Within r²SCAN+rVV10, Ba$_{3}$AsAt$_{2}$ in C2/m is found to have an At 6p orbital occupancy per atom of 5.7 and a centroid of the occupied At 6p PDOS (E$_{F}$ = 0) of -5.20 eV.
La2Mo2O7 in I41/a was studied in r²SCAN+U, where its O 2p orbital occupancy per atom equals 4.8 and its occupied O 2p band center relative to the valence band maximum equals -3.89 eV.
Within DFT-r2SCAN, Y2HfN3 in Immm is found to have an Y 4d orbital occupancy per atom of 1.6, a centroid of the occupied Y 4d PDOS (E$_{F}$ = 0) of -3.99 eV, a Hf 5d orbital occupancy per atom of 2.1, a centroid of the occupied Hf 5d PDOS (E$_{F}$ = 0) of -4.35 eV, a N 2p orbital occupancy per atom of 4.2 and a centroid of the occupied N 2p PDOS (E$_{F}$ = 0) of -4.27 eV.
Within DFT-r2SCAN, VCo$_{3}$In$_{2}$ in P4/mmm is found to have an In 5p orbital occupancy per atom of 2.5 and a centroid of the occupied In 5p PDOS (E$_{F}$ = 0) of -3.98 eV.
Fe$_{2}$GaO$_{4}$ in C2/c was studied in r²SCAN+U, where its O 2p orbital occupancy per atom equals 5.1 and its occupied O 2p band center relative to the valence band maximum equals -4.55 eV.
Within r²SCAN+rVV10, La$_{2}$MgSb$_{2}$ in P4/mbm is found to have a La 5d orbital occupancy per atom of 2.3, a centroid of the occupied La 5d PDOS (E$_{F}$ = 0) of -2.33 eV, a La 4f orbital occupancy per atom of 0.2, a centroid of the occupied La 4f PDOS (E$_{F}$ = 0) of -1.75 eV, a Sb 5s orbital occupancy per atom of 1.5 and a centroid of the occupied Sb 5s PDOS (E$_{F}$ = 0) of -9.35 eV.
NaMg(SO$_{4}$)F·2H$_{2}$O in P2$_{1}$/m was studied in DFT-r2SCAN, where its F 2p orbital occupancy per atom equals 5.9 and its occupied F 2p band center relative to the valence band maximum equals -2.85 eV.
Within DFT-r2SCAN, RhPd$_{3}$As$_{2}$ in Ibam is found to have an As 4p orbital occupancy per atom of 3.4 and a centroid of the occupied As 4p PDOS (E$_{F}$ = 0) of -5.22 eV.